Relaxed structures from a DFT study of these cases:
- a 2-atom Sb cluster on bare TaC(100)
- a single Sb adatom on bare TaC(100)
- a 3-atom Sb cluster on bare TaC(100)
- a 4-atom Sb cluster on bare TaC(100)
- a 5-atom Sb cluster on bare TaC(100)
- a 6-atom Sb cluster on bare TaC(100)

They can include metastable forms and reference structures, such as a clean host or a free molecule. Learned potentials proposed many of the starting structures, and made any amorphous part.

A slab (C52Sb3Ta52), relaxed in r2SCAN+rVV10 with the first 52 atoms held:
107
Lattice="11.3545 0 0 0 11.3545 0 0 0 25.2" pbc="T T F"
C 0 0 2
Ta 2.184 0.437 2
C 4.367 0.873 2
Ta 6.551 1.31 2
C 8.734 1.747 2
Ta 10.918 2.184 2
C 1.747 2.62 2
Ta 3.93 3.057 2
C 6.114 3.494 2
Ta 8.298 3.93 2
C 10.481 4.367 2
Ta 1.31 4.804 2
C 3.494 5.24 2
Ta 5.677 5.677 2
C 7.861 6.114 2
Ta 10.044 6.551 2
C 0.873 6.987 2
Ta 3.057 7.424 2
C 5.24 7.861 2
Ta 7.424 8.298 2
C 9.608 8.734 2
Ta 0.437 9.171 2
C 2.62 9.608 2
Ta 4.804 10.044 2
C 6.987 10.481 2
Ta 9.171 10.918 2
Ta 0 0 4.227
C 2.184 0.437 4.227
Ta 4.367 0.873 4.227
C 6.551 1.31 4.227
Ta 8.734 1.747 4.227
C 10.918 2.184 4.227
Ta 1.747 2.62 4.227
C 3.93 3.057 4.227
Ta 6.114 3.494 4.227
C 8.298 3.93 4.227
Ta 10.481 4.367 4.227
C 1.31 4.804 4.227
Ta 3.494 5.24 4.227
C 5.677 5.677 4.227
Ta 7.861 6.114 4.227
C 10.044 6.551 4.227
Ta 0.873 6.987 4.227
C 3.057 7.424 4.227
Ta 5.24 7.861 4.227
C 7.424 8.298 4.227
Ta 9.608 8.734 4.227
C 0.437 9.171 4.227
Ta 2.62 9.608 4.227
C 4.804 10.044 4.227
Ta 6.987 10.481 4.227
C 9.171 10.918 4.227
Ta 2.206 0.449 6.404
Ta 6.528 1.318 6.417
Ta 10.924 2.192 6.394
Ta 8.291 3.948 6.402
Ta 5.684 5.658 6.401
Ta 3.053 7.414 6.395
Ta 7.447 8.29 6.417
Ta 0.415 9.159 6.404
Ta 4.809 10.058 6.381
Ta 9.166 10.904 6.38
C 0.003 0.001 6.471
C 4.368 0.876 6.48
C 8.729 1.747 6.471
C 1.745 2.621 6.501
Ta 3.935 3.048 6.467
C 6.111 3.489 6.48
C 10.481 4.367 6.498
Ta 1.312 4.802 6.488
C 3.495 5.24 6.499
C 7.865 6.119 6.481
Ta 10.04 6.559 6.465
C 0.876 6.986 6.5
C 5.246 7.86 6.471
C 9.607 8.732 6.481
C 2.617 9.605 6.471
C 6.987 10.481 6.468
Ta 8.732 1.718 8.536
Ta 5.243 7.889 8.536
Ta 2.626 9.617 8.537
Ta 6.987 10.481 8.543
Ta 11.35 11.343 8.537
Ta 4.388 0.803 8.605
Ta 1.703 2.533 8.615
C 3.903 3.071 8.616
Ta 6.184 3.484 8.602
Ta 10.41 4.297 8.601
C 1.307 4.806 8.637
Ta 3.565 5.311 8.607
Ta 7.793 6.125 8.601
C 10.073 6.535 8.612
Ta 0.917 7.074 8.61
Ta 9.586 8.803 8.604
C 2.173 0.422 8.729
C 6.561 1.3 8.699
C 10.908 2.17 8.726
C 8.292 3.916 8.745
C 5.684 5.692 8.745
C 3.066 7.438 8.726
C 7.415 8.307 8.7
C 0.447 9.185 8.727
C 4.809 10.04 8.741
C 9.166 10.921 8.741
Sb 4.229 2.841 10.774
Sb 1.347 4.781 10.8
Sb 9.773 6.751 10.769

A slab (C52Sb3Ta52), relaxed in r2SCAN+rVV10 with the first 52 atoms held:
107
Lattice="11.3545 0 0 0 11.3545 0 0 0 25.2" pbc="T T F"
C 0 0 2
Ta 2.184 0.437 2
C 4.367 0.873 2
Ta 6.551 1.31 2
C 8.734 1.747 2
Ta 10.918 2.184 2
C 1.747 2.62 2
Ta 3.93 3.057 2
C 6.114 3.494 2
Ta 8.298 3.93 2
C 10.481 4.367 2
Ta 1.31 4.804 2
C 3.494 5.24 2
Ta 5.677 5.677 2
C 7.861 6.114 2
Ta 10.044 6.551 2
C 0.873 6.987 2
Ta 3.057 7.424 2
C 5.24 7.861 2
Ta 7.424 8.298 2
C 9.608 8.734 2
Ta 0.437 9.171 2
C 2.62 9.608 2
Ta 4.804 10.044 2
C 6.987 10.481 2
Ta 9.171 10.918 2
Ta 0 0 4.227
C 2.184 0.437 4.227
Ta 4.367 0.873 4.227
C 6.551 1.31 4.227
Ta 8.734 1.747 4.227
C 10.918 2.184 4.227
Ta 1.747 2.62 4.227
C 3.93 3.057 4.227
Ta 6.114 3.494 4.227
C 8.298 3.93 4.227
Ta 10.481 4.367 4.227
C 1.31 4.804 4.227
Ta 3.494 5.24 4.227
C 5.677 5.677 4.227
Ta 7.861 6.114 4.227
C 10.044 6.551 4.227
Ta 0.873 6.987 4.227
C 3.057 7.424 4.227
Ta 5.24 7.861 4.227
C 7.424 8.298 4.227
Ta 9.608 8.734 4.227
C 0.437 9.171 4.227
Ta 2.62 9.608 4.227
C 4.804 10.044 4.227
Ta 6.987 10.481 4.227
C 9.171 10.918 4.227
Ta 2.167 0.42 6.406
Ta 6.583 1.288 6.413
Ta 10.902 2.154 6.434
Ta 3.935 3.056 6.392
Ta 8.304 3.912 6.396
Ta 1.31 4.817 6.398
Ta 5.67 5.679 6.396
Ta 10.045 6.571 6.404
Ta 3.044 7.431 6.405
Ta 7.443 8.329 6.433
Ta 4.814 10.043 6.402
C 11.347 0.003 6.473
C 4.37 0.871 6.48
C 8.741 1.744 6.486
C 1.746 2.619 6.476
C 6.119 3.489 6.48
C 10.482 4.368 6.475
C 3.492 5.242 6.475
C 7.86 6.114 6.474
C 0.866 6.995 6.486
C 5.239 7.862 6.476
C 9.598 8.742 6.472
Ta 0.392 9.198 6.546
C 2.615 9.608 6.482
C 6.991 10.478 6.485
Ta 9.172 10.921 6.453
Ta 4.374 0.878 8.547
Ta 1.762 2.639 8.544
Ta 6.118 3.488 8.547
Ta 10.481 4.36 8.545
Ta 3.503 5.241 8.544
Ta 7.853 6.092 8.54
Ta 5.253 7.849 8.548
Ta 0.879 6.957 8.565
Ta 2.658 9.607 8.56
C 9.173 10.919 8.567
Ta 11.353 0.06 8.652
C 2.193 0.448 8.723
C 6.556 1.308 8.741
Ta 8.729 1.75 8.659
C 10.95 2.229 8.676
C 3.939 3.055 8.718
C 8.299 3.931 8.72
C 1.315 4.804 8.727
C 5.674 5.67 8.719
C 10.033 6.546 8.725
C 3.056 7.417 8.723
C 7.391 8.254 8.677
Ta 9.55 8.719 8.651
C 4.801 10.043 8.73
Ta 6.977 10.482 8.658
C 0.476 9.146 8.769
Sb 11.183 9.575 10.964
Sb 9.814 0.899 11.311
Sb 8.188 9.808 11.311

A slab (C52Sb3Ta52), relaxed in RPBE with the first 52 atoms held:
107
Lattice="11.3545 0 0 0 11.3545 0 0 0 25.2" pbc="T T F"
C 0 0 2
Ta 2.184 0.437 2
C 4.367 0.873 2
Ta 6.551 1.31 2
C 8.734 1.747 2
Ta 10.918 2.184 2
C 1.747 2.62 2
Ta 3.93 3.057 2
C 6.114 3.494 2
Ta 8.298 3.93 2
C 10.481 4.367 2
Ta 1.31 4.804 2
C 3.494 5.24 2
Ta 5.677 5.677 2
C 7.861 6.114 2
Ta 10.044 6.551 2
C 0.873 6.987 2
Ta 3.057 7.424 2
C 5.24 7.861 2
Ta 7.424 8.298 2
C 9.608 8.734 2
Ta 0.437 9.171 2
C 2.62 9.608 2
Ta 4.804 10.044 2
C 6.987 10.481 2
Ta 9.171 10.918 2
Ta 0 0 4.227
C 2.184 0.437 4.227
Ta 4.367 0.873 4.227
C 6.551 1.31 4.227
Ta 8.734 1.747 4.227
C 10.918 2.184 4.227
Ta 1.747 2.62 4.227
C 3.93 3.057 4.227
Ta 6.114 3.494 4.227
C 8.298 3.93 4.227
Ta 10.481 4.367 4.227
C 1.31 4.804 4.227
Ta 3.494 5.24 4.227
C 5.677 5.677 4.227
Ta 7.861 6.114 4.227
C 10.044 6.551 4.227
Ta 0.873 6.987 4.227
C 3.057 7.424 4.227
Ta 5.24 7.861 4.227
C 7.424 8.298 4.227
Ta 9.608 8.734 4.227
C 0.437 9.171 4.227
Ta 2.62 9.608 4.227
C 4.804 10.044 4.227
Ta 6.987 10.481 4.227
C 9.171 10.918 4.227
Ta 2.201 0.447 6.438
Ta 10.922 2.191 6.428
Ta 8.293 3.945 6.435
Ta 5.682 5.662 6.434
Ta 3.054 7.416 6.428
Ta 0.419 9.161 6.438
Ta 4.808 10.056 6.413
Ta 9.166 10.907 6.413
C 0.002 0.001 6.498
C 4.368 0.875 6.51
Ta 6.532 1.317 6.451
C 8.73 1.747 6.497
C 1.745 2.621 6.531
Ta 3.934 3.05 6.498
C 6.111 3.49 6.51
C 10.481 4.367 6.529
Ta 1.311 4.803 6.524
C 3.494 5.24 6.529
C 7.864 6.118 6.51
Ta 10.041 6.557 6.496
C 0.875 6.986 6.531
C 5.245 7.86 6.497
Ta 7.442 8.291 6.451
C 9.607 8.732 6.51
C 2.618 9.606 6.498
C 6.987 10.481 6.496
Ta 8.731 1.723 8.589
Ta 5.244 7.885 8.589
Ta 2.626 9.617 8.591
Ta 6.987 10.481 8.598
Ta 11.349 11.345 8.591
Ta 4.385 0.81 8.66
Ta 1.707 2.541 8.674
C 3.908 3.067 8.682
Ta 6.175 3.486 8.657
Ta 10.417 4.305 8.662
C 1.309 4.804 8.714
Ta 3.558 5.302 8.666
Ta 7.8 6.123 8.656
C 10.067 6.54 8.68
Ta 0.914 7.066 8.671
Ta 9.589 8.797 8.659
C 2.173 0.42 8.799
C 6.559 1.302 8.771
C 10.906 2.169 8.794
C 8.291 3.916 8.815
C 5.684 5.691 8.816
C 3.068 7.439 8.794
C 7.417 8.306 8.771
C 0.447 9.187 8.797
C 4.809 10.039 8.811
C 9.166 10.923 8.811
Sb 4.2 2.859 10.888
Sb 1.331 4.792 10.925
Sb 9.791 6.74 10.885

A slab (C52Sb3Ta52), relaxed in PBEsol with the first 52 atoms held:
107
Lattice="11.3545 0 0 0 11.3545 0 0 0 25.2" pbc="T T F"
C 0 0 2
Ta 2.184 0.437 2
C 4.367 0.873 2
Ta 6.551 1.31 2
C 8.734 1.747 2
Ta 10.918 2.184 2
C 1.747 2.62 2
Ta 3.93 3.057 2
C 6.114 3.494 2
Ta 8.298 3.93 2
C 10.481 4.367 2
Ta 1.31 4.804 2
C 3.494 5.24 2
Ta 5.677 5.677 2
C 7.861 6.114 2
Ta 10.044 6.551 2
C 0.873 6.987 2
Ta 3.057 7.424 2
C 5.24 7.861 2
Ta 7.424 8.298 2
C 9.608 8.734 2
Ta 0.437 9.171 2
C 2.62 9.608 2
Ta 4.804 10.044 2
C 6.987 10.481 2
Ta 9.171 10.918 2
Ta 0 0 4.227
C 2.184 0.437 4.227
Ta 4.367 0.873 4.227
C 6.551 1.31 4.227
Ta 8.734 1.747 4.227
C 10.918 2.184 4.227
Ta 1.747 2.62 4.227
C 3.93 3.057 4.227
Ta 6.114 3.494 4.227
C 8.298 3.93 4.227
Ta 10.481 4.367 4.227
C 1.31 4.804 4.227
Ta 3.494 5.24 4.227
C 5.677 5.677 4.227
Ta 7.861 6.114 4.227
C 10.044 6.551 4.227
Ta 0.873 6.987 4.227
C 3.057 7.424 4.227
Ta 5.24 7.861 4.227
C 7.424 8.298 4.227
Ta 9.608 8.734 4.227
C 0.437 9.171 4.227
Ta 2.62 9.608 4.227
C 4.804 10.044 4.227
Ta 6.987 10.481 4.227
C 9.171 10.918 4.227
Ta 2.201 0.447 6.396
Ta 6.531 1.315 6.408
Ta 10.92 2.191 6.388
Ta 3.933 3.05 6.449
Ta 8.291 3.945 6.394
Ta 5.684 5.662 6.393
Ta 10.041 6.558 6.448
Ta 3.056 7.416 6.388
Ta 7.444 8.292 6.407
Ta 0.419 9.161 6.396
Ta 4.808 10.056 6.376
Ta 9.167 10.905 6.376
C 0.002 0 6.455
C 4.367 0.875 6.462
C 8.728 1.747 6.454
C 1.744 2.62 6.479
C 6.111 3.489 6.462
C 10.48 4.366 6.478
Ta 1.311 4.803 6.473
C 3.495 5.242 6.478
C 7.864 6.118 6.462
C 0.877 6.988 6.479
C 5.247 7.861 6.454
C 9.608 8.733 6.462
C 2.618 9.607 6.455
C 6.987 10.481 6.454
Ta 8.73 1.721 8.516
Ta 5.245 7.886 8.516
Ta 2.626 9.617 8.516
Ta 6.987 10.481 8.523
Ta 11.349 11.345 8.516
Ta 4.385 0.807 8.571
Ta 1.702 2.534 8.586
C 3.904 3.069 8.588
Ta 6.178 3.486 8.569
Ta 10.412 4.298 8.577
C 1.309 4.804 8.619
Ta 3.563 5.309 8.579
Ta 7.798 6.123 8.568
C 10.071 6.538 8.586
Ta 0.918 7.073 8.584
Ta 9.589 8.8 8.571
C 2.174 0.421 8.707
C 6.555 1.302 8.689
C 10.906 2.169 8.706
C 8.289 3.917 8.72
C 5.686 5.691 8.721
C 3.069 7.439 8.706
C 7.42 8.305 8.689
C 0.446 9.187 8.706
C 4.809 10.04 8.715
C 9.165 10.922 8.715
Sb 4.155 2.888 10.73
Sb 9.833 6.712 10.729
Sb 1.326 4.795 10.769

A slab (C52Sb4Ta52), relaxed in r2SCAN+rVV10 with the first 52 atoms held:
108
Lattice="11.3545 0 0 0 11.3545 0 0 0 25.2" pbc="T T F"
C 0 0 2
Ta 2.184 0.437 2
C 4.367 0.873 2
Ta 6.551 1.31 2
C 8.734 1.747 2
Ta 10.918 2.184 2
C 1.747 2.62 2
Ta 3.93 3.057 2
C 6.114 3.494 2
Ta 8.298 3.93 2
C 10.481 4.367 2
Ta 1.31 4.804 2
C 3.494 5.24 2
Ta 5.677 5.677 2
C 7.861 6.114 2
Ta 10.044 6.551 2
C 0.873 6.987 2
Ta 3.057 7.424 2
C 5.24 7.861 2
Ta 7.424 8.298 2
C 9.608 8.734 2
Ta 0.437 9.171 2
C 2.62 9.608 2
Ta 4.804 10.044 2
C 6.987 10.481 2
Ta 9.171 10.918 2
Ta 0 0 4.227
C 2.184 0.437 4.227
Ta 4.367 0.873 4.227
C 6.551 1.31 4.227
Ta 8.734 1.747 4.227
C 10.918 2.184 4.227
Ta 1.747 2.62 4.227
C 3.93 3.057 4.227
Ta 6.114 3.494 4.227
C 8.298 3.93 4.227
Ta 10.481 4.367 4.227
C 1.31 4.804 4.227
Ta 3.494 5.24 4.227
C 5.677 5.677 4.227
Ta 7.861 6.114 4.227
C 10.044 6.551 4.227
Ta 0.873 6.987 4.227
C 3.057 7.424 4.227
Ta 5.24 7.861 4.227
C 7.424 8.298 4.227
Ta 9.608 8.734 4.227
C 0.437 9.171 4.227
Ta 2.62 9.608 4.227
C 4.804 10.044 4.227
Ta 6.987 10.481 4.227
C 9.171 10.918 4.227
Ta 2.232 0.443 6.434
Ta 6.502 1.304 6.434
Ta 10.942 2.188 6.403
Ta 3.937 3.009 6.434
Ta 8.287 3.925 6.405
Ta 1.315 4.794 6.405
Ta 5.682 5.653 6.403
Ta 10.044 6.551 6.412
Ta 3.052 7.448 6.403
Ta 7.419 8.308 6.405
Ta 0.447 9.176 6.405
Ta 4.798 10.093 6.434
Ta 9.147 10.913 6.403
C 0.003 0.001 6.484
C 4.367 0.873 6.538
C 8.731 1.746 6.484
C 1.754 2.617 6.476
C 6.111 3.486 6.476
C 10.482 4.366 6.479
C 3.495 5.237 6.484
C 7.86 6.113 6.479
C 0.874 6.988 6.479
C 5.239 7.864 6.484
C 9.607 8.735 6.479
C 2.623 9.615 6.476
C 6.98 10.484 6.476
Ta 8.752 1.752 8.546
Ta 10.486 4.369 8.549
Ta 3.489 5.258 8.546
Ta 7.863 6.11 8.549
Ta 0.872 6.992 8.549
Ta 5.245 7.843 8.546
Ta 9.603 8.732 8.549
Ta 11.337 11.35 8.546
C 2.165 0.434 8.613
C 6.569 1.313 8.613
Ta 1.756 2.614 8.628
C 3.928 3.076 8.613
Ta 6.108 3.485 8.628
Ta 2.626 9.617 8.628
C 4.806 10.025 8.613
Ta 6.978 10.486 8.628
C 10.919 2.179 8.727
C 8.305 3.925 8.724
C 1.315 4.811 8.724
C 5.673 5.676 8.727
C 10.044 6.551 8.725
C 3.061 7.425 8.727
C 7.419 8.29 8.724
C 0.43 9.176 8.724
C 9.17 10.922 8.727
Ta 4.367 0.874 9.155
Sb 2.693 1.992 11.411
Sb 5.486 2.547 11.411
Sb 3.249 10.554 11.411
Sb 6.041 11.11 11.411

A slab (C52Sb4Ta52), relaxed in r2SCAN+rVV10 with the first 52 atoms held:
108
Lattice="11.3545 0 0 0 11.3545 0 0 0 25.2" pbc="T T F"
C 0 0 2
Ta 2.184 0.437 2
C 4.367 0.873 2
Ta 6.551 1.31 2
C 8.734 1.747 2
Ta 10.918 2.184 2
C 1.747 2.62 2
Ta 3.93 3.057 2
C 6.114 3.494 2
Ta 8.298 3.93 2
C 10.481 4.367 2
Ta 1.31 4.804 2
C 3.494 5.24 2
Ta 5.677 5.677 2
C 7.861 6.114 2
Ta 10.044 6.551 2
C 0.873 6.987 2
Ta 3.057 7.424 2
C 5.24 7.861 2
Ta 7.424 8.298 2
C 9.608 8.734 2
Ta 0.437 9.171 2
C 2.62 9.608 2
Ta 4.804 10.044 2
C 6.987 10.481 2
Ta 9.171 10.918 2
Ta 0 0 4.227
C 2.184 0.437 4.227
Ta 4.367 0.873 4.227
C 6.551 1.31 4.227
Ta 8.734 1.747 4.227
C 10.918 2.184 4.227
Ta 1.747 2.62 4.227
C 3.93 3.057 4.227
Ta 6.114 3.494 4.227
C 8.298 3.93 4.227
Ta 10.481 4.367 4.227
C 1.31 4.804 4.227
Ta 3.494 5.24 4.227
C 5.677 5.677 4.227
Ta 7.861 6.114 4.227
C 10.044 6.551 4.227
Ta 0.873 6.987 4.227
C 3.057 7.424 4.227
Ta 5.24 7.861 4.227
C 7.424 8.298 4.227
Ta 9.608 8.734 4.227
C 0.437 9.171 4.227
Ta 2.62 9.608 4.227
C 4.804 10.044 4.227
Ta 6.987 10.481 4.227
C 9.171 10.918 4.227
Ta 2.184 0.416 6.413
Ta 6.553 1.302 6.391
Ta 10.932 2.207 6.436
Ta 3.912 3.054 6.404
Ta 8.306 3.93 6.399
Ta 1.3 4.794 6.448
Ta 5.665 5.709 6.413
Ta 10.046 6.537 6.407
Ta 3.079 7.453 6.445
Ta 7.389 8.294 6.404
Ta 0.475 9.174 6.413
Ta 4.782 10.011 6.419
Ta 9.179 10.921 6.393
C 0.002 0.003 6.476
C 4.369 0.867 6.482
C 8.736 1.748 6.475
C 1.749 2.617 6.473
C 6.109 3.495 6.472
C 10.482 4.371 6.473
C 3.49 5.245 6.494
C 7.857 6.116 6.476
C 0.879 6.988 6.494
C 5.235 7.859 6.473
C 9.609 8.732 6.473
C 2.622 9.605 6.471
C 6.986 10.478 6.479
Ta 8.728 1.739 8.548
Ta 6.119 3.488 8.537
Ta 7.845 6.123 8.547
Ta 9.6 8.733 8.538
Ta 6.993 10.478 8.548
Ta 4.391 0.865 8.551
Ta 1.788 2.55 8.591
Ta 10.404 4.379 8.592
C 1.32 4.823 8.636
Ta 3.546 5.251 8.584
Ta 0.867 7.043 8.583
Ta 11.337 11.346 8.551
C 2.187 0.441 8.741
C 6.55 1.307 8.72
C 10.911 2.18 8.711
C 3.943 3.051 8.712
C 8.292 3.932 8.737
C 5.689 5.657 8.702
C 10.038 6.565 8.71
C 3.049 7.407 8.663
Ta 5.251 7.87 8.656
C 7.434 8.3 8.723
C 0.414 9.177 8.707
Ta 2.617 9.628 8.652
C 4.814 10.053 8.696
C 9.17 10.924 8.721
Sb 1.048 4.404 10.796
Sb 4.963 7.721 11.589
Sb 2.59 9.299 11.586
Sb 2.478 6.558 12.265

A slab (C52Sb4Ta52), relaxed in r2SCAN+rVV10 with the first 52 atoms held:
108
Lattice="11.3545 0 0 0 11.3545 0 0 0 25.2" pbc="T T F"
C 0 0 2
Ta 2.184 0.437 2
C 4.367 0.873 2
Ta 6.551 1.31 2
C 8.734 1.747 2
Ta 10.918 2.184 2
C 1.747 2.62 2
Ta 3.93 3.057 2
C 6.114 3.494 2
Ta 8.298 3.93 2
C 10.481 4.367 2
Ta 1.31 4.804 2
C 3.494 5.24 2
Ta 5.677 5.677 2
C 7.861 6.114 2
Ta 10.044 6.551 2
C 0.873 6.987 2
Ta 3.057 7.424 2
C 5.24 7.861 2
Ta 7.424 8.298 2
C 9.608 8.734 2
Ta 0.437 9.171 2
C 2.62 9.608 2
Ta 4.804 10.044 2
C 6.987 10.481 2
Ta 9.171 10.918 2
Ta 0 0 4.227
C 2.184 0.437 4.227
Ta 4.367 0.873 4.227
C 6.551 1.31 4.227
Ta 8.734 1.747 4.227
C 10.918 2.184 4.227
Ta 1.747 2.62 4.227
C 3.93 3.057 4.227
Ta 6.114 3.494 4.227
C 8.298 3.93 4.227
Ta 10.481 4.367 4.227
C 1.31 4.804 4.227
Ta 3.494 5.24 4.227
C 5.677 5.677 4.227
Ta 7.861 6.114 4.227
C 10.044 6.551 4.227
Ta 0.873 6.987 4.227
C 3.057 7.424 4.227
Ta 5.24 7.861 4.227
C 7.424 8.298 4.227
Ta 9.608 8.734 4.227
C 0.437 9.171 4.227
Ta 2.62 9.608 4.227
C 4.804 10.044 4.227
Ta 6.987 10.481 4.227
C 9.171 10.918 4.227
Ta 2.203 0.421 6.43
Ta 6.54 1.289 6.403
Ta 10.917 2.188 6.387
Ta 3.931 3.05 6.392
Ta 8.295 3.949 6.397
Ta 1.301 4.801 6.391
Ta 5.689 5.71 6.401
Ta 10.011 6.575 6.438
Ta 3.068 7.453 6.41
Ta 0.424 9.169 6.39
Ta 9.155 10.879 6.428
C 4.368 0.873 6.48
C 8.73 1.743 6.472
C 1.747 2.618 6.471
C 6.114 3.499 6.474
C 10.477 4.371 6.471
C 3.491 5.249 6.475
C 7.855 6.123 6.483
C 0.865 6.987 6.477
C 5.237 7.862 6.496
Ta 7.397 8.301 6.471
C 9.592 8.73 6.489
C 2.615 9.609 6.479
Ta 4.808 10.035 6.5
C 6.988 10.48 6.503
C 11.352 11.353 6.475
Ta 11.339 0.011 8.544
Ta 8.736 1.759 8.538
Ta 1.735 2.621 8.542
Ta 6.125 3.507 8.538
Ta 10.487 4.368 8.544
Ta 3.483 5.232 8.537
Ta 0.867 6.971 8.547
Ta 4.367 0.954 8.597
Ta 7.86 6.094 8.642
C 7.396 8.289 8.61
Ta 9.601 8.719 8.648
Ta 2.539 9.592 8.607
C 2.163 0.456 8.693
C 6.556 1.323 8.724
C 10.921 2.183 8.716
C 3.926 3.067 8.736
C 8.296 3.924 8.724
C 1.306 4.806 8.715
C 5.67 5.659 8.697
C 10.085 6.528 8.658
C 3.045 7.412 8.73
Ta 5.237 7.81 8.694
C 4.817 10.036 8.663
Ta 7.032 10.501 8.684
C 9.193 10.952 8.667
C 0.423 9.17 8.75
Sb 4.303 10.324 10.805
Sb 8.818 6.946 11.276
Sb 8.113 9.772 11.37
Sb 6.061 7.801 11.646

A slab (C52Sb4Ta52), relaxed in RPBE with the first 52 atoms held:
108
Lattice="11.3545 0 0 0 11.3545 0 0 0 25.2" pbc="T T F"
C 0 0 2
Ta 2.184 0.437 2
C 4.367 0.873 2
Ta 6.551 1.31 2
C 8.734 1.747 2
Ta 10.918 2.184 2
C 1.747 2.62 2
Ta 3.93 3.057 2
C 6.114 3.494 2
Ta 8.298 3.93 2
C 10.481 4.367 2
Ta 1.31 4.804 2
C 3.494 5.24 2
Ta 5.677 5.677 2
C 7.861 6.114 2
Ta 10.044 6.551 2
C 0.873 6.987 2
Ta 3.057 7.424 2
C 5.24 7.861 2
Ta 7.424 8.298 2
C 9.608 8.734 2
Ta 0.437 9.171 2
C 2.62 9.608 2
Ta 4.804 10.044 2
C 6.987 10.481 2
Ta 9.171 10.918 2
Ta 0 0 4.227
C 2.184 0.437 4.227
Ta 4.367 0.873 4.227
C 6.551 1.31 4.227
Ta 8.734 1.747 4.227
C 10.918 2.184 4.227
Ta 1.747 2.62 4.227
C 3.93 3.057 4.227
Ta 6.114 3.494 4.227
C 8.298 3.93 4.227
Ta 10.481 4.367 4.227
C 1.31 4.804 4.227
Ta 3.494 5.24 4.227
C 5.677 5.677 4.227
Ta 7.861 6.114 4.227
C 10.044 6.551 4.227
Ta 0.873 6.987 4.227
C 3.057 7.424 4.227
Ta 5.24 7.861 4.227
C 7.424 8.298 4.227
Ta 9.608 8.734 4.227
C 0.437 9.171 4.227
Ta 2.62 9.608 4.227
C 4.804 10.044 4.227
Ta 6.987 10.481 4.227
C 9.171 10.918 4.227
Ta 10.939 2.187 6.436
Ta 8.288 3.926 6.439
Ta 1.315 4.795 6.439
Ta 5.681 5.656 6.436
Ta 10.044 6.551 6.447
Ta 3.054 7.446 6.436
Ta 7.419 8.307 6.439
Ta 0.446 9.176 6.439
Ta 9.149 10.915 6.436
C 0.003 0.001 6.511
Ta 2.228 0.442 6.467
Ta 6.507 1.305 6.467
C 8.731 1.746 6.511
C 1.752 2.618 6.506
Ta 3.936 3.013 6.466
C 6.111 3.488 6.506
C 10.481 4.366 6.504
C 3.494 5.237 6.511
C 7.86 6.114 6.504
C 0.874 6.987 6.504
C 5.24 7.864 6.511
C 9.608 8.735 6.504
C 2.623 9.613 6.506
Ta 4.799 10.088 6.467
C 6.982 10.484 6.506
C 4.367 0.873 6.563
Ta 8.75 1.752 8.6
Ta 10.486 4.369 8.604
Ta 3.489 5.256 8.6
Ta 7.863 6.109 8.604
Ta 0.871 6.992 8.604
Ta 5.245 7.845 8.6
Ta 9.603 8.732 8.604
Ta 11.338 11.35 8.6
C 2.175 0.436 8.682
C 6.559 1.311 8.682
Ta 1.756 2.615 8.689
C 3.93 3.065 8.682
Ta 6.108 3.484 8.689
Ta 2.626 9.617 8.689
C 4.804 10.036 8.682
Ta 6.978 10.486 8.689
C 10.919 2.179 8.797
C 8.304 3.925 8.796
C 1.316 4.81 8.796
C 5.673 5.676 8.797
C 10.044 6.551 8.795
C 3.061 7.425 8.797
C 7.418 8.291 8.796
C 0.43 9.177 8.796
C 9.169 10.922 8.797
Ta 4.367 0.873 9.253
Sb 2.668 2.007 11.551
Sb 5.501 2.573 11.551
Sb 3.233 10.528 11.551
Sb 6.067 11.094 11.551
